Simulation summary

PBEsol run on Zr4CoAg [P4/mcc] (remark: without LO-TO splitting) finished: ω_max(Γ) = 236 cm-1
PET-OMat-S (machine-learned potential) run on NbCoNiAl [F-43m] (remark: without LO-TO splitting) finished: ω_max(Γ) = 300 cm-1
PBEsol run on MgSc3In2 [P4/mmm] (remark: without LO-TO splitting) finished: ω_max(Γ) = 262 cm-1
PBEsol run on InGa3Al2N6 [C2] (remark: without LO-TO splitting) finished: ω_max(Γ) = 704 cm-1
PET-MAD-S 1.6 (machine-learned potential) run on Pd8Au2Te [C2/m] (remark: without LO-TO splitting) finished: ω_max(Γ) = 179 cm-1
PET-OMAD-S (machine-learned potential) run on LaRhBN [P4/nmm] (remark: without LO-TO splitting) finished: ω_max(Γ) = 1002 cm-1
PBEsol run on Nb4AlSiC2 [P-6m2] (remark: without LO-TO splitting) finished: ω_max(Γ) = 635 cm-1
PBEsol run on Ba2Cu2O3 [C2/m] (remark: without LO-TO splitting) finished: ω_max(Γ) = 769 cm-1
MACE-MPA-0 (machine-learned potential) run on MnFeS3 [P21/m] (remark: without LO-TO splitting) finished: ω_max(Γ) = 309 cm-1
SevenNet-0 (machine-learned potential) run on ZrTi2Pt3Si3 [P3m1] (remark: without LO-TO splitting) finished: ω_max(Γ) = 292 cm-1
PBEsol run on MgYHgTl [F-43m] (remark: without LO-TO splitting) finished: ω_max(Γ) = 173 cm-1
PET-MAD-S 1.6 (machine-learned potential) run on Al5As3Sb2 [Imm2] (remark: without LO-TO splitting) finished: ω_max(Γ) = 356 cm-1
SevenNet-l3i5 (machine-learned potential) run on TiCoNi4Al4 [Cm] (remark: without LO-TO splitting) finished: ω_max(Γ) = 320 cm-1
PBEsol run on YCu4Al2 [I4/mmm] (remark: without LO-TO splitting) finished: ω_max(Γ) = 479 cm-1
EAM (force field) run on Ni7Cu2 [P-31m] (remark: without LO-TO splitting) finished: ω_max(Γ) = 266 cm-1
PET-MAD-S 1.6 (machine-learned potential) run on Fr2Zn2Te3 [C2/m] (remark: without LO-TO splitting) finished: ω_max(Γ) = 175 cm-1